Within transition-state theory on rev-vdW-DF2//r²SCAN+rVV10, the reaction [C2H3O2]* + Ru(EtCp)(dmpd) → dmpd* + [C2H3O2]Ru(EtCp) (Ru(EtCp)(dmpd) = (2,4-dimethylpentadienyl)(ethylcyclopentadienyl)ruthenium) at a full inhibitor layer of acetic acid (bound by AcOH + OH* → C2H3O2* + H2O; 0.7 per nm²) on SiOCH, modeled as methylated amorphous SiO2 with 2.8 Si-CH3 and 1.4 OH per nm² (in-plane cell area 1.45 nm², pressure of the gas 10 Pa) (remark: not checked against measurements; a higher saddle may lie on the way; from a constrained structure, not a true saddle; one patch of a glass that a learned potential made; the slab may have a lower form; with estimated vibrations) is found to have a log10 of the net rate per site in s⁻¹, ignoring competing reactions (150 °C) of -43.2, a log10 of the net rate per site in s⁻¹, ignoring competing reactions (250 °C) of -35.3 and a log10 of the net rate per site in s⁻¹, ignoring competing reactions (350 °C) of -29.9.